1. Pd16SbPI2 in I-4, tetragonal: MACE-MPA-0 (machine-learned potential) average volume per atom 17 Å3/atom
2. Al3Si in P6_3/mmc, hexagonal: MACE-MPA-0 (machine-learned potential) average volume per atom 15 Å3/atom
3. Pt2CsSe3 in R-3m, rhombohedral: PET-MAD-S 1.6 (machine-learned potential) average volume per atom 29 Å3/atom
4. SnS2 in I-42d: PET-MAD-S 1.6 (machine-learned potential) average volume per atom 28 Å3/atom